| compound | space group | system | theory | result |
|---|---|---|---|---|
| zinc-blende AlSb | - | Si_Al, net charge +1 e | DFT (PBEsol) | isotropic on-site force constant of Si 9.4 eV/Å² |
| 2H-AlN | - | Si_Al, net charge +1 e | DFT (r2SCAN) | smallest eigenvalue of the on-site force-constant matrix of Si 30.2 eV/Å²; on-site force constant of Si along the intermediate principal axis 31.9 eV/Å²; on-site force constant of Si along the stiffest direction 31.9 eV/Å² |
| zinc-blende GaP | F-43m | Si_i, net charge +2 e | DFT (r2SCAN) | isotropic on-site force constant of Si 8.5 eV/Å² |
| 4H-SiC | - | 4H, Si(k) site | hybrid DFT (HSE06) | smallest eigenvalue of the on-site force-constant matrix of Si 26.3 eV/Å²; on-site force constant of Si along the intermediate principal axis 27.4 eV/Å²; on-site force constant of Si along the stiffest direction 27.4 eV/Å² |